| formula | symmetry | theory | remark | result |
|---|---|---|---|---|
| LaAlHfO5 | C2/c | TASK | - | directionally averaged hole effective mass (harmonic mean) 2.646 mₑ; median of the optical transition energies 11.00 eV |
| Sn₃TiS₇Se | R3m | LAK | doubtful | directionally averaged hole effective mass (harmonic mean) 0.979 mₑ |